First-principles data

When the (11-20) surface of Zr4GeC2S in P-6m2 (5.0 Å film) is calculated with r2SCAN+D3(BJ), the work function is 3.20 eV.
When monoclinic CrRu2 in C2/m, monoclinic is calculated with r²SCAN, the length of lattice vector a is 9.597 angstrom, the b-axis length is 2.668 angstrom, the unit-cell edge length c is 6.245 angstrom, the crystal density is 10.91 g cm⁻³, the mean nearest-neighbour distance is 2.554 angstrom and the conventional unit cell angle β is 104.6 deg.
We ran GGA-PBEsol on a (1 0 0)-oriented tetragonal Cs2NiBr5 surface in I4mm, tetragonal (15.0 Å film) and found that its specific surface energy is 0.12 J m⁻².
We ran r²SCAN on Cu_{Pd} in tetragonal TiPd in P4/mmm, tetragonal (1 in 16) and found that its ΔE_sub is 1.00 eV.
We ran MS-B86bl on a (0 0 1)-oriented orthorhombic Ti2NbSn surface in Cmcm, orthorhombic (7.1 Å film) and found that its theoretical electronic band gap is 0.00 eV.
When the (010) surface of SrRhBi in P21/m (4.5 Å film) is calculated with r²SCAN, the density of states within about 0.2 eV of the Fermi energy is 0.895 states/eV per atom.
We ran rVV10 on monoclinic ordered MoSe1.5Te0.5 in C2/m, monoclinic and found that its lowest Γ-point phonon frequency excluding acoustic modes (imaginary reported as negative) is 21.95 cm⁻¹.
We ran r²SCAN on Zr5ScSn2 in I4/mmm and found that its formation energy is -0.41 eV/atom.
We ran HSE on a (0 1 0)-oriented monoclinic ScCoTiSi2 surface in C2/m, monoclinic (5.8 Å film) and found that its work function is 4.16 eV.
When Al_{Zn} (site 2 of 6) in rhombohedral MgZn6O7 in R3m, rhombohedral (16.7% Al) is calculated with HSE (remark: doubtful), the theoretical largest gap near E_F is 1.158 eV.
When tetragonal ZrPdIn2 in P4/mmm, tetragonal is calculated with r2SCAN+SOC, the density of states within about 0.4 eV of the Fermi energy is 0.424 states/eV per atom.
We ran r²SCAN on VWMoMn in F-43m and found that its length of lattice vector a is 6.045 angstrom.
When Nb_{Si} (site 3 of 5) in trigonal SiC in P3m1, trigonal (1 in 35) is calculated with r²SCAN, the cell spin magnetic moment is 1 μB and the max. atomic spin moment m_s is 0.430 μB.
We ran MVS on tetragonal ordered LuPt5As0.5P0.5 in I4/mmm, tetragonal and found that its theoretical electronic band gap is 0.00 eV.
We ran r²SCAN on hexagonal Nb2IrAl3 in P63/mmc, hexagonal and found that its length of lattice vector a is 5.178 angstrom, its unit-cell edge length c is 7.985 angstrom, its crystal density is 8.221 g cm⁻³, its mean nearest-neighbour distance is 2.615 angstrom and its smallest interatomic separation is 2.508 angstrom.
When triclinic Mg3Zr2TaZn3Sn3 in P-1, triclinic is calculated with r²SCAN, the volume is 19.0 A^3/atom.
We ran GGA-PBEsol on a (11-20)-oriented rhombohedral Pd3Au2In2Sn surface in R3m, rhombohedral (4.4 Å film) and found that its mean nearest-neighbour distance is 2.666 angstrom, its slab thickness between the outermost nuclei is 2.987 angstrom and its smallest interatomic separation is 2.625 angstrom.
When a (11-20)-oriented hexagonal Ti4SnC2Se surface in P-6m2, hexagonal (8.0 Å film) is calculated with vdW-DF3-opt2, the work function is 4.16 eV.
When a film with its surfaces parallel to the (010) planes of Au2Zn2Al (about 14 Å thick (on the ordered crystal's own axes)) is calculated with SG4, the density of states within about 0.2 eV of the Fermi energy is 0.366 states/eV per atom.
When H_{i} (q = 0) in monoclinic Ge2OF4 in Cc, monoclinic (28-atom cell, from the pure elements) is calculated with rVV10, the formation energy E_f is 0.34 eV.
We ran evGW@r2SCAN on V_{Sc} (q = 0) (6-fold site) in monoclinic ordered Sc1.5Al1.5NO3 in C2/m, monoclinic (28-atom cell) (remark: doubtful) and found that its theoretical largest gap near E_F is 2.068 eV.
We ran r²SCAN on V_{Ti} (q = 0) (site 2 of 2) in tetragonal ordered Hf0.2Ti0.8C in I4/mmm, tetragonal (50-atom cell, from the pure elements) (remark: doubtful: the cell's symmetry or starting geometry may have kept it from a lower structure) and found that its formation energy E_f is 9.38 eV.
We ran HISS on monoclinic ordered Hf0.75Ti0.25S0.75Se1.25 in Pm, monoclinic (remark: doubtful) and found that its average electron effective mass is 0.59 m₀.
We ran rev-vdW-DF2 on V_{C} (q = 0) (site 2 of 2) in monoclinic Zr5NbC6 in C2/m, monoclinic (36-atom cell) and found that its density of states within about 0.4 eV of the Fermi energy is 0.227 states/eV per atom.
We ran HSE on a (0 1 0)-oriented monoclinic Ag2HgSiS3Te surface in Cm, monoclinic (11.9 Å film) and found that its specific surface energy is 0.21 J m⁻².
When a (1 1 0)-oriented tetragonal ZnCN2 surface in I-42d, tetragonal (12.4 Å film) is calculated with r²SCAN, the specific surface energy is 0.42 J m⁻².
We ran GGA-PBEsol on cubic VCoGe in F-43m, cubic (remark: doubtful) and found that its mean high-frequency relative permittivity is 28.33 and its long-wavelength index of refraction (isotropic average) is 5.322.
We ran GGA-PBEsol on a (1 0 0)-oriented monoclinic CaVAs2O8 surface in C2/m, monoclinic (4.0 Å film) and found that its specific surface energy is 1.39 J m⁻².
We ran GGA-PBEsol on a neutral Si-on-Co antisite in Co2AlSi in Fm-3m (32-atom cell) and found that its density of states within about 0.4 eV of the Fermi energy is 0.502 states/eV per atom, its near-E_F spin polarization is -13.05 %, its cell spin magnetic moment is 7.992 μB and its max. atomic spin moment m_s is 0.599 μB.
When orthorhombic RuInPb in Imma, orthorhombic is calculated with PET-OMAD-S (machine-learned potential), the isotropic shear modulus μ (Hill approximation) is 35.94 GPa, the E_VRH is 96.37 GPa, the maximum zone-centre vibrational frequency of the computational cell is 221.3 cm⁻¹, the Hill-averaged Poisson ratio is 0.341, the isotropic aggregate V_P is 3.740 km s⁻¹ and the shear sound speed (polycrystalline) is 1.838 km s⁻¹.
We ran HSE on monoclinic ordered Al0.5In0.5VO4 in C2/m, monoclinic (remark: doubtful: it includes the strain energy of another functional's geometry) and found that its formation energy is -2.45 eV/atom.
When V_{Al} (q = 0) (site 5 of 8) in monoclinic ordered AlP0.125As0.625Sb0.25 in Cm, monoclinic (32-atom cell, from the pure elements) is calculated with LDA (remark: doubtful: it includes the strain energy of another functional's geometry), the formation energy E_f is 2.99 eV.